DFT results

Task: estimate the DFT (PBEsol) result for a neutral Bi-on-As antisite in HgBiAs (P3m1) (27-atom cell).
Answer: N(E) within ~0.4 eV of EF 0.348 states/eV per atom

Task: estimate the DFT (PBEsol) result for tellurium-site bromine (Br_Te) in monoclinic Cr5Te4Se4 (#12) (site fraction 1/8).
Answer: N(E) within ~0.4 eV of EF 0.391 states/eV per atom, spin polarization around the Fermi energy 76.46 %, total magnetic moment per cell 29.07 μB and largest local spin magnetic moment μ_spin 3.005 μB

Task: estimate the hybrid DFT (HSE06) result for indium-site tin (Sn_In) (9-fold site) in trigonal La3NiIn5 (#157) (site fraction 1/15).
Answer: substitution energy -0.39 eV

Task: estimate the hybrid DFT (HSE06) result for the (10-10) surface of BaIrO3 (P63mc) (14.8 Å film).
Answer: calculated band gap 0.00 eV
In experiments on bulk BaIrO3 (9R, C2/m), the optical gap is 0.15 eV (single crystal, approximate, gap opening below the 180 K magnetic transition).

Q: What does DFT (r2SCAN) give for tantalum-site gold (Au_Ta) in rhombohedral Ba2LaTaO6 (#148) (site fraction 1/4)?
A: The substitution energy is 11.11 eV.

Task: estimate the SevenNet-l3i5 (machine-learned potential) result for V substituting for Sn in Au5Sn (R32) (1 in 4).
Answer: substitution energy 0.26 eV

Task: estimate the hybrid DFT (HSE06) result for a (100)-oriented surface of tetragonal ordered HgS0.4Te0.6 (#119) (4.4 Å thin film) (remark: doubtful: the cells may differ in a second way, such as a distortion that only some of them made, so their differences needn't come from the stated change).
Answer: calculated smallest valence-to-conduction band gap at the same k-point 1.577 eV

Task: estimate the hybrid DFT (HSE06) result for a neutral magnesium-on-lanthanum antisite (Mg_La) in trigonal MgLaNi2Si2 (#164) (calculated in a cell of 24 atoms).
Answer: N(E) within ~0.4 eV of EF 0.415 states/eV per atom